harmonic transition-state theory on RPBE//rev-vdW-DF2 predicts that the reaction Si3H8* → SiH3SiH2SiH2* + H* on Si-terminated CoSi2(111) (remark: an adsorbed state has a lower form, perhaps behind a barrier; the saddle is mainly another motion than the bond's breaking; the reactant is unbound in this method, so this means little) has a log10 of the forward rate constant in s⁻¹ (200 °C) of 8.9, a log10 of the forward rate constant in s⁻¹ (300 °C) of 9.6 and a log10 of the forward rate constant in s⁻¹ (400 °C) of 10.0.
harmonic transition-state theory on optB88-vdW//rev-vdW-DF2 gives the reaction CH3NC* → CH2NC* + H* on Mo(110) (remark: the same calculation in rev-vdW-DF2 missed its lab check on barriers) a log10 of the forward rate constant in s⁻¹ (200 °C) of 3.2, a log10 of the forward rate constant in s⁻¹ (300 °C) of 4.8, a log10 of the forward rate constant in s⁻¹ (400 °C) of 6.0 and a log10 of the backward rate constant in s⁻¹ (300 °C, per site at unit coverages) of 4.9.
harmonic transition-state theory on RPBE//rev-vdW-DF2 predicts that the reaction cyclo[CH2CH2CH2CHCH]* → cyclo[CH2CH2CHCHCH]* + H* on Ru(0001) has a log10 of the forward rate constant in s⁻¹ (200 °C) of 9.7, a log10 of the forward rate constant in s⁻¹ (300 °C) of 10.3, a log10 of the forward rate constant in s⁻¹ (400 °C) of 10.7, a log10 of the backward rate constant in s⁻¹ (300 °C, per site at unit coverages) of 8.0 and a log10 of the reaction probability per collision from the gas (300 °C) of -5.8.
harmonic transition-state theory on RPBE//rev-vdW-DF2 gives the reaction CH3C(O)CHCHCHCH* → CH2C(O)CHCHCHCH* + H* on Ir(211) a log10 of the forward rate constant in s⁻¹ (200 °C) of 6.1, a log10 of the forward rate constant in s⁻¹ (300 °C) of 7.2, a log10 of the forward rate constant in s⁻¹ (400 °C) of 8.0 and a log10 of the backward rate constant in s⁻¹ (300 °C, per site at unit coverages) of 3.3.
harmonic transition-state theory on r2SCAN+rVV10//rev-vdW-DF2 gives the reaction AlH(CH3)I* → Al(CH3)I* + H* on Al-terminated Al3Ti(110) (remark: the same calculation in rev-vdW-DF2 missed its lab check on barriers) a log10 of the forward rate constant in s⁻¹ (200 °C) of 9.4, a log10 of the forward rate constant in s⁻¹ (300 °C) of 10.1, a log10 of the forward rate constant in s⁻¹ (400 °C) of 10.6, a log10 of the backward rate constant in s⁻¹ (300 °C, per site at unit coverages) of 10.1 and a log10 of the reaction probability per collision from the gas (300 °C) of 0.0.
harmonic transition-state theory on rev-vdW-DF2 predicts that the reaction SiBr2Cl2* → SiBr2Cl* + Cl* on Si-terminated Mo5Si3(110) (remark: this method missed its lab check on barriers) has a log10 of the forward rate constant in s⁻¹ (200 °C) of 7.6, a log10 of the forward rate constant in s⁻¹ (300 °C) of 8.5, a log10 of the forward rate constant in s⁻¹ (400 °C) of 9.1, a log10 of the backward rate constant in s⁻¹ (300 °C, per site at unit coverages) of -5.9 and a log10 of the reaction probability per collision from the gas (300 °C) of -4.8.
harmonic transition-state theory on RPBE//rev-vdW-DF2 predicts that the reaction cyclo[CH(SiH)CHCHCHCH]* → cyclo[CH(Si)CHCHCHCH]* + H* on Si-terminated hexagonal MoSi2(10-11) has a log10 of the forward rate constant in s⁻¹ (200 °C) of 11.9, a log10 of the forward rate constant in s⁻¹ (300 °C) of 12.0, a log10 of the forward rate constant in s⁻¹ (400 °C) of 12.2 and a log10 of the backward rate constant in s⁻¹ (300 °C, per site at unit coverages) of 7.7.
harmonic transition-state theory on rev-vdW-DF2 predicts that the reaction PtCl2(CO)2* + Si* → PtCl(CO)2* + SiCl* on Si-terminated PtSi(011) (axes b < a < c) (remark: this method missed its lab check on barriers; a pose with a barely broken bond is lower; the saddle has no imaginary mode on a rigid slab) has a log10 of the forward rate constant in s⁻¹ (200 °C, per site at unit coverages) of 10.7, a log10 of the forward rate constant in s⁻¹ (300 °C, per site at unit coverages) of 10.7 and a log10 of the forward rate constant in s⁻¹ (400 °C, per site at unit coverages) of 10.7.
harmonic transition-state theory on r2SCAN+rVV10//rev-vdW-DF2 predicts that the dissociation of adsorbed cyclo[C(CH₂CH₃)(SiI₂)CHCHCHCH] into adsorbed EtCp and SiI₂ on the Si-terminated IrSi(011) surface (lattice parameters b < a < c) (remark: the same calculation in rev-vdW-DF2 missed its lab check on barriers; a lower path, on which other bonds change too, may exist) has a log10 of the forward rate constant in s⁻¹ (200 °C) of 1.9, a log10 of the forward rate constant in s⁻¹ (300 °C) of 4.0, a log10 of the forward rate constant in s⁻¹ (400 °C) of 5.5 and a log10 of the backward rate constant in s⁻¹ (300 °C, per site at unit coverages) of 3.5.
harmonic transition-state theory on rev-vdW-DF2 predicts that breakdown of Ni(CO)₄ already adsorbed on Ni/Si-terminated NiSi(111) into Ni(CO)₃* and CO* (remark: this method missed its lab check on barriers) has a log10 of the forward rate constant in s⁻¹ (200 °C) of 10.7, a log10 of the forward rate constant in s⁻¹ (300 °C) of 11.1, a log10 of the forward rate constant in s⁻¹ (400 °C) of 11.4, a log10 of the backward rate constant in s⁻¹ (300 °C, per site at unit coverages) of 4.3 and a log10 of the reaction probability per collision from the gas (300 °C) of 0.0.
harmonic transition-state theory on optB88-vdW//rev-vdW-DF2 predicts that surface decomposition of TaI₄* to TaI₃* + I* on the Si termination of TaSi₂(101̄2) (remark: the same calculation in rev-vdW-DF2 missed its lab check on barriers) has a log10 of the forward rate constant in s⁻¹ (200 °C) of 12.2, a log10 of the forward rate constant in s⁻¹ (300 °C) of 12.2 and a log10 of the forward rate constant in s⁻¹ (400 °C) of 12.2.
harmonic transition-state theory on optB88-vdW//rev-vdW-DF2 gives RhF₅(ads) → RhF₄(ads) + F(ads) on Si-terminated RhSi(011) (MnP type, axes b < a < c) (remark: the same calculation in rev-vdW-DF2 missed its lab check on barriers; the saddle is mainly another motion than the bond's breaking; further bonds break past the saddle) a log10 of the forward rate constant in s⁻¹ (200 °C) of 11.8, a log10 of the forward rate constant in s⁻¹ (300 °C) of 11.9, a log10 of the forward rate constant in s⁻¹ (400 °C) of 12.0 and a log10 of the backward rate constant in s⁻¹ (300 °C, per site at unit coverages) of -8.1.
harmonic transition-state theory on r2SCAN+rVV10//rev-vdW-DF2 predicts that the reaction Rh(hfac)* → Rh(CF3C(O)CC(CF3)O)* + H* on Rh(211) (hfac: hexafluoroacetylacetonate) (remark: the same calculation in rev-vdW-DF2 missed its lab check on barriers; the slab's lower magnetic state isn't used) has a log10 of the forward rate constant in s⁻¹ (200 °C) of 4.2, a log10 of the forward rate constant in s⁻¹ (300 °C) of 5.7, a log10 of the forward rate constant in s⁻¹ (400 °C) of 6.8 and a log10 of the backward rate constant in s⁻¹ (300 °C, per site at unit coverages) of 4.7.
harmonic transition-state theory on optB88-vdW//rev-vdW-DF2 predicts that the Ti(NH₂)Br₂ + H → Ti(NH₂)Br + HBr reaction with all species adsorbed on N/Ti-terminated TiN(100) (remark: the same calculation in rev-vdW-DF2 missed its lab check on barriers; the saddle is only one stage's, and another may be higher; freeing the products takes more than this barrier; DFT didn't follow the whole path; a reactant or product has no intact minimum) has a log10 of the forward rate constant in s⁻¹ (200 °C, per site at unit coverages) of -8.5, a log10 of the forward rate constant in s⁻¹ (300 °C, per site at unit coverages) of -4.8 and a log10 of the forward rate constant in s⁻¹ (400 °C, per site at unit coverages) of -2.1.
harmonic transition-state theory on optB88-vdW//rev-vdW-DF2 predicts that the reaction CO* → C* + O* on W(110) (remark: the same calculation in rev-vdW-DF2 missed its lab check on barriers) has a log10 of the forward rate constant in s⁻¹ (200 °C) of 6.2, a log10 of the forward rate constant in s⁻¹ (300 °C) of 7.3, a log10 of the forward rate constant in s⁻¹ (400 °C) of 8.0, a log10 of the backward rate constant in s⁻¹ (300 °C, per site at unit coverages) of -8.0 and a log10 of the reaction probability per collision from the gas (300 °C) of 0.0.
harmonic transition-state theory on rev-vdW-DF2 predicts that surface decomposition of CH₃Cl* to CH₃* + Cl* on the Si termination of NiSi₂(111) (remark: this method missed its lab check on barriers) has a log10 of the forward rate constant in s⁻¹ (200 °C) of 3.4, a log10 of the forward rate constant in s⁻¹ (300 °C) of 4.8, a log10 of the forward rate constant in s⁻¹ (400 °C) of 5.9, a log10 of the backward rate constant in s⁻¹ (300 °C, per site at unit coverages) of -12.6 and a log10 of the reaction probability per collision from the gas (300 °C) of -7.5.